{"formula": "Ba6RhPdAu2", "sg": "R3", "xc": "r²SCAN", "(ρλ)_max (worst transport axis) [×10⁻¹⁶ Ω m²]": 41.6}
{"formula": "Ti-Ta-Mn-Ru compound TiTaMnRu", "sg": "P4mm", "xc": "r²SCAN", "(ρλ)_max (worst transport axis) [×10⁻¹⁶ Ω m²]": 27.4}
{"formula": "Y-Ni-Ru compound Y2NiRu", "sg": "Amm2", "xc": "r²SCAN", "(ρλ)_max (worst transport axis) [×10⁻¹⁶ Ω m²]": 36.6}
{"formula": "SrPd2In", "sg": "Pmma", "xc": "r²SCAN", "(ρλ)_max (worst transport axis) [×10⁻¹⁶ Ω m²]": 21.1}
{"formula": "Sr-Rh-Au-Sn compound Sr2Rh4AuSn3", "sg": "P-4m2", "xc": "r²SCAN", "(ρλ)_max (worst transport axis) [×10⁻¹⁶ Ω m²]": 38.7}
{"formula": "Sr2Mg12Zn7", "sg": "P-6", "xc": "r²SCAN", "(ρλ)_max (worst transport axis) [×10⁻¹⁶ Ω m²]": 21.5}
{"formula": "Sr-Au-Bi compound SrAu2Bi2", "sg": "I4/mmm", "xc": "r2SCAN+rVV10", "(ρλ)_max (worst transport axis) [×10⁻¹⁶ Ω m²]": 120}
{"formula": "Y-Co-Ni compound Y2CoNi", "sg": "P2_1/m", "xc": "r²SCAN", "(ρλ)_max (worst transport axis) [×10⁻¹⁶ Ω m²]": 35.0}